DFT results

Crystal	Symmetry	Method	Lowest optical phonon at the zone centre (negative if imaginary) [cm⁻¹]
Lu3AuO6	P-1, no. 2	HSE12	92.42